When neutral titanium on the aluminum site (next to 10 Al and 2 Ti) in Al7Ti (space group Fm-3m, cubic) (32-atom supercell) is calculated with HSEsol, the DOS within ~0.4 eV of EF is 0.463 states/eV per atom.